Simulation summary

Task: estimate the r2SCAN result for Rb2C2 in P-62m.
Answer: volume per atom 27 Å³ per atom

Q: What does HSE06 give for Mg3MoN4 in P-1?
A: The calculated energy band gap is 2.7 eV.

Q: What does r2SCAN+U give for MgNiO4B in P2_1/c?
A: The density is 4.06 g/cm^3 and the decomposition energy ΔE_d (compound minus competing phases) is 27 meV atom⁻¹.

Task: estimate the r2SCAN+rVV10 result for GaRuMn3Sb5 in P6_3mc.
Answer: volume per atom 22 Å³ per atom

Q: What does r2SCAN+rVV10 give for the (114) face of In2Ge2Te in I4_1/amd?
A: The γ_surf is 0.7 J/m2.

Task: estimate the r2SCAN+U result for VPtO2 in C2/m.
Answer: volume per atom 11 Å³ per atom

Q: What does r2SCAN+U give for V3O4 in I4_1md?
A: The compression modulus is 197 GPa.

Q: What does r2SCAN give for Bi2SnAgRb in P3m1?
A: The volume per atom is 36 Å³ per atom.

Q: What does r2SCAN give for the (001) face of Fe3Ge in I4/mmm?
A: The γ_surf is 1.9 J/m2.

Q: What does r2SCAN+rVV10 give for Pb4Sr12Po3Te13 in R3m?
A: The ΔH_f is -1.6 eV per atom.

Q: What does r2SCAN give for Ga2AlB3 in P-1?
A: The volume per atom is 13 Å³ per atom.

Q: What does r2SCAN give for Sn2HgFe in P-3m1?
A: The density is 9.00 g/cm^3, the decomposition energy ΔE_d (compound minus competing phases) is 99 meV atom⁻¹, the atomization energy per atom is 2.81 eV per atom and the DOS at the Fermi level is 0.37 per eV per atom.

Task: estimate the r2SCAN result for MgRuO4 in I41md (remark: not an altermagnet).
Answer: current spin polarization along the optimal direction 0.00 %, largest altermagnetic splitting between spin-up and spin-down bands 0.00 eV and average altermagnetic spin splitting 0.000 eV

Q: What does r2SCAN give for InMnSi in P2_1?
A: The density is 6.50 g/cm^3, the atomization energy per atom is 3.62 eV per atom and the DOS at the Fermi level is 0.34 per eV per atom.

Task: estimate the r2SCAN result for AgP2 in P21/c.
Answer: density 4.96 g/cm^3, decomposition energy ΔE_d (compound minus competing phases) 0 meV atom⁻¹ and atomization energy per atom 3.26 eV per atom
Measurements on it find a density of 5.01 g/cm³.

Q: What does r2SCAN+U+rVV10 give for SnCoF7 in P-1?
A: The ΔH_f is -2.4 eV per atom.

Q: What does PBEsol+DMFT at 600 K with J = 0.65 eV and a fixed double counting give for Mn2YSi2 in I4/mmm (j: 0.65, double counting: fixed, bands: pbesol, kelvin: 600)?
A: The spectral weight on magnetic ions normalised to the total at the poorer edge of the DMFT energy gap, assigned 0 if there is no gap or a broad band sets it is 0.00 %.

Q: What does r2SCAN give for MnMo2O7 in C2/c?
A: The largest local moment is 4.02 μ_B, the spontaneous magnetization is 0.00 T and the energy of the lowest non-ferromagnetic order relative to the ferromagnetic state is -25 meV per magnetic atom.

Task: estimate the r2SCAN result for RuLaSiO5 in Pbam.
Answer: calculated energy band gap 0.4 eV

Task: estimate the r2SCAN result for the (110) face of GeS2 in Ibam.
Answer: γ_surf 0.0 J/m2

Q: What does r2SCAN+U give for NaMn3V4O12 in Im-3?
A: The calculated energy band gap is 0.0 eV.

Q: What does r2SCAN+U give for TiMn2O5 in Cc?
A: The density is 4.69 g/cm^3 and the decomposition energy ΔE_d (compound minus competing phases) is 40 meV atom⁻¹.

Q: What does r2SCAN give for the (110) face of Fe7TaC in Cmmm?
A: The γ_surf is 2.4 J/m2.

Task: estimate the r2SCAN+rVV10 result for IrInCoS4 in P4_122.
Answer: total magnetic moment per atom 0.0 μB per atom